DFT results

With r2SCAN+rVV10, we obtain for trigonal AcBrPt (space group No. 164) a Bader partial charge averaged over Pt sites of -1.17 e, a Bader partial charge averaged over Ac sites of 1.94 e and a Bader partial charge averaged over Br sites of -0.76 e. With r²SCAN, we obtain for orthorhombic BPdPt<sub>2</sub> (space group No. 63) a Bader partial charge averaged over Pd sites of 0.03 e, a Bader partial charge averaged over Pt sites of -0.23 e and a Bader partial charge averaged over B sites of 0.43 e. With r2SCAN+rVV10, we obtain for triclinic C<sub>13</sub>H<sub>21</sub>Cl<sub>2</sub>FN<sub>2</sub>Pd (space group No. 2) a Bader partial charge averaged over N sites of -1.00 e, a Bader partial charge averaged over H sites of 0.06 e, a Bader partial charge averaged over Pd sites of 0.62 e, a Bader partial charge averaged over C sites of 0.11 e, a Bader partial charge averaged over Cl sites of -0.28 e and a Bader partial charge averaged over F sites of -0.78 e. With r²SCAN, we obtain for monoclinic B<sub>2</sub>Mg<sub>2</sub>O<sub>5</sub> a Bader partial charge averaged over Mg sites of 1.77 e, a Bader partial charge averaged over B sites of 2.42 e and a Bader partial charge averaged over O sites of -1.68 e. With r²SCAN, we obtain for tetragonal OScY<sub>2</sub>Zr (space group No. 123) a Bader partial charge averaged over Y sites of 0.90 e, a Bader partial charge averaged over Sc sites of 0.58 e, a Bader partial charge averaged over Zr sites of -0.81 e and a Bader partial charge averaged over O sites of -1.57 e. With r²SCAN, we obtain for tetragonal GeNi<sub>2</sub> (space group No. 129) a Bader partial charge averaged over Ni sites of -0.03 e and a Bader partial charge averaged over Ge sites of 0.06 e. With r2SCAN+rVV10, we obtain for monoclinic Fr<sub>5</sub>O<sub>5</sub>Pa (space group No. 12) a Bader partial charge averaged over Fr sites of 0.79 e, a Bader partial charge averaged over Pa sites of 2.81 e and a Bader partial charge averaged over O sites of -1.36 e. With r2SCAN+rVV10, we obtain for orthorhombic BaGeMnS<sub>4</sub> (space group No. 43) a Bader partial charge averaged over Ba sites of 1.54 e, a Bader partial charge averaged over Mn sites of 1.22 e, a Bader partial charge averaged over Ge sites of 1.43 e and a Bader partial charge averaged over S sites of -1.05 e. With r²SCAN, we obtain for ScCrRh14 (space group P4/mmm) a Bader partial charge averaged over Sc sites of 1.58 e, a Bader partial charge averaged over Cr sites of 1.01 e and a Bader partial charge averaged over Rh sites of -0.19 e. With r2SCAN+rVV10, we obtain for hexagonal Bi<sub>2</sub>Ca<sub>3</sub>Li<sub>3</sub>Sb (space group No. 189) a Bader partial charge averaged over Li sites of 0.86 e, a Bader partial charge averaged over Ca sites of 1.38 e, a Bader partial charge averaged over Bi sites of -2.18 e and a Bader partial charge averaged over Sb sites of -2.37 e. With r²SCAN, we obtain for NiIrSn4 (space group P4/mmm) a Bader partial charge averaged over Ni sites of -0.57 e, a Bader partial charge averaged over Ir sites of -1.33 e and a Bader partial charge averaged over Sn sites of 0.48 e. Calculations on La7Ir2Te2 (space group Imm2) with r²SCAN yield a Bader partial charge averaged over La sites of 1.08 e, a Bader partial charge averaged over Ir sites of -2.37 e and a Bader partial charge averaged over Te sites of -1.42 e. With r2SCAN+rVV10, we obtain for rhombohedral K<sub>4</sub>Pu<sub>3</sub>Se<sub>8</sub>Ti (space group No. 166) a Bader partial charge averaged over K sites of 0.79 e, a Bader partial charge averaged over Pu sites of 1.72 e, a Bader partial charge averaged over Ti sites of 1.65 e and a Bader partial charge averaged over Se sites of -1.25 e. With r2SCAN+rVV10, we obtain for Ba3LaYS6 (space group R-3c) a Bader partial charge averaged over Ba sites of 1.50 e, a Bader partial charge averaged over La sites of 1.87 e, a Bader partial charge averaged over Y sites of 1.97 e and a Bader partial charge averaged over S sites of -1.39 e. With r2SCAN+rVV10, we obtain for monoclinic NaTe<sub>2</sub>V (space group No. 12) a Bader partial charge averaged over Na sites of 0.84 e, a Bader partial charge averaged over V sites of 1.19 e and a Bader partial charge averaged over Te sites of -1.01 e. With r²SCAN, we obtain for FeSi4As4 (space group P1) a Bader partial charge averaged over Fe sites of -0.05 e, a Bader partial charge averaged over Si sites of 0.99 e and a Bader partial charge averaged over As sites of -0.97 e. Calculations on orthorhombic Cu<sub>3</sub>SiSr<sub>2</sub> (space group No. 25) with r²SCAN yield a Bader partial charge averaged over Sr sites of 1.36 e, a Bader partial charge averaged over Cu sites of -0.64 e and a Bader partial charge averaged over Si sites of -0.80 e. Calculations on orthorhombic CsCuPuTe<sub>3</sub> (space group No. 63) with r2SCAN+rVV10 yield a Bader partial charge averaged over Cs sites of 0.78 e, a Bader partial charge averaged over Cu sites of 0.19 e, a Bader partial charge averaged over Pu sites of 1.60 e and a Bader partial charge averaged over Te sites of -0.86 e. Calculations on orthorhombic CoNaO<sub>4</sub>P (space group No. 62) with r2SCAN+U yield a Bader partial charge averaged over Na sites of 0.89 e, a Bader partial charge averaged over Co sites of 1.47 e, a Bader partial charge averaged over P sites of 3.86 e and a Bader partial charge averaged over O sites of -1.56 e. Calculations on orthorhombic Co<sub>4</sub>Ni<sub>3</sub> (space group No. 71) with r²SCAN yield a Bader partial charge averaged over Co sites of 0.11 e and a Bader partial charge averaged over Ni sites of -0.15 e. With r2SCAN+U, we obtain for monoclinic Cl<sub>6</sub>CoCuRb<sub>2</sub> (space group No. 12) a Bader partial charge averaged over Rb sites of 0.88 e, a Bader partial charge averaged over Cu sites of 1.01 e, a Bader partial charge averaged over Co sites of 1.27 e and a Bader partial charge averaged over Cl sites of -0.67 e. Calculations on monoclinic RuY<sub>5</sub> (space group No. 12) with r²SCAN yield a Bader partial charge averaged over Y sites of 0.59 e and a Bader partial charge averaged over Ru sites of -2.93 e. With r²SCAN, we obtain for V12IrPt3 (space group Pmmm) a Bader partial charge averaged over V sites of 0.78 e, a Bader partial charge averaged over Ir sites of -2.43 e and a Bader partial charge averaged over Pt sites of -2.31 e. With r2SCAN+rVV10, we obtain for SrIn2Se4 (space group Cccm) a Bader partial charge averaged over Sr sites of 1.56 e, a Bader partial charge averaged over In sites of 1.14 e and a Bader partial charge averaged over Se sites of -0.96 e.